DFT-PBEsol run on BiSbSe2Te, sheet, +0.75% biaxial strain in its plane finished: ionization energy = 5.66 eV
DFT-PBEsol run on germanium(II) selenide, freestanding sheet, biaxially strained in plane by +0.75% finished: ionization energy = 4.43 eV
DFT (LDA) run on boron nitride, freestanding sheet, biaxially strained in plane by +1.5% finished: ionization energy = 6.27 eV
DFT (LDA) run on GeSb2S4, sheet (remark: doubtful) finished: ionization energy = 6.03 eV
DFT-PBE run on Mo2SSe3, freestanding sheet, biaxially strained in plane by -0.75% (remark: doubtful) finished: ionization energy = 5.62 eV
PBEsol+D3(BJ) run on AgCl, sheet finished: ionization energy = 6.85 eV
HSE06@PBE run on bismuth tellurium iodide, freestanding sheet (remark: doubtful) finished: ionization energy = 6.00 eV
DFT-PBEsol run on CdSeMoO6, sheet, -1.5% biaxial strain in its plane finished: ionization energy = 8.49 eV
optB88-vdW run on GeBi2Te4, freestanding sheet, biaxially strained in plane by +1.6% (remark: doubtful) finished: ionization energy = 5.55 eV
DFT-r2SCAN run on gallium monotelluride, freestanding sheet, biaxially strained in plane by +3% finished: ionization energy = 5.45 eV
DFT-PBEsol run on molybdic anhydride, freestanding sheet, biaxially strained in plane by +1.5% finished: ionization energy = 8.56 eV
DFT-PBE run on Sb4Ga2Se6Te3, freestanding sheet (remark: doubtful) finished: ionization energy = 4.77 eV
DFT-HSE06 run on ScSbI6, freestanding sheet finished: ionization energy = 6.51 eV
DFT-PBEsol run on SrBrI, sheet (remark: doubtful) finished: ionization energy = 6.69 eV
DFT-PBEsol run on GeSb2Se4, freestanding sheet (remark: doubtful) finished: ionization energy = 5.55 eV
DFT-PBEsol run on CaH2O2, sheet, -3% biaxial strain in its plane finished: ionization energy = 4.62 eV
DFT-r2SCAN run on In2TeSe, freestanding sheet, biaxially strained in plane by -1% finished: ionization energy = 5.43 eV
HSE06@PBE run on diantimony tritelluride, freestanding sheet, uniaxially strained in-plane by +4%, normal to a shortest lattice vector finished: ionization energy = 4.92 eV
DFT (LDA) run on tin(II) oxide, freestanding sheet finished: ionization energy = 5.76 eV
DFT-PBEsol run on germanous oxide, freestanding sheet finished: ionization energy = 5.69 eV
DFT-PBE run on platinum disulphide, freestanding sheet, cell parameters taken from PtSe2 finished: ionization energy = 6.22 eV
HSE06@PBE run on As4S3Se3, freestanding sheet, biaxially strained in plane by +2% (remark: doubtful) finished: ionization energy = 5.75 eV
DFT-HSE06 run on stannous iodide, freestanding sheet finished: ionization energy = 6.51 eV
DFT-PBEsol run on ZnWO4, sheet, -1% biaxial strain in its plane finished: ionization energy = 7.66 eV